Simulation summary

HfTi2VN4 [Cm], same cell size and shape as HfZr2VN4 | DFT (PBEsol) | average nearest-neighbor distance 2.198 angstrom | mean distance d_avg of the 6 nearest atoms from the Ti site 2.211 angstrom
Mg4IrNiIn2 [P-6m2], on the lattice of Mg4IrPtIn2 | r2SCAN meta-GGA | average nearest-neighbor distance 2.707 angstrom | mean distance d_avg of the 11 nearest atoms from the Ni site 2.890 angstrom
InGa3N4 [R3m], +4.5% shear strain between [0001] and [1-100] | r2SCAN meta-GGA | average nearest-neighbor distance 1.962 angstrom | shortest In–neighbor distance in the first coordination shell 2.080 angstrom | distance from In to its farthest first-shell neighbor 2.176 angstrom
PbZn7O8 [P3m1], +4.5% biaxial (0001) strain at constant perpendicular cell length | r2SCAN meta-GGA | average nearest-neighbor distance 2.040 angstrom | shortest O–neighbor distance in the first coordination shell 1.997 angstrom | distance from O to its farthest first-shell neighbor 2.099 angstrom
Ti2Pd7 [C2/m], same cell size and shape as Ti2Ni7 | DFT (PBEsol) | average nearest-neighbor distance 2.331 angstrom | average distance from the Pd site to the atoms in its nearest-neighbour shell 2.496 angstrom
Ru7Ga3 [C2/m], same cell size and shape as Fe7Ga3 | r2SCAN meta-GGA (remark: doubtful: two programs disagree under PBEsol) | average nearest-neighbor distance 2.489 angstrom
NbMo2S3Se3 [P3m1], +1% strain along the [1-100] axis, no transverse cell relaxation | r²SCAN+D3(BJ) | average nearest-neighbor distance 2.469 angstrom | shortest S–neighbor distance in the first coordination shell 2.422 angstrom | distance from S to its farthest first-shell neighbor 2.451 angstrom
Ni3Zn2Sn [P-3m1], sheared by +3.6% between the [11-20] and [0001] axes | r2SCAN meta-GGA | average nearest-neighbor distance 2.478 angstrom | shortest Sn–neighbor distance in the first coordination shell 2.549 angstrom | distance from Sn to its farthest first-shell neighbor 2.584 angstrom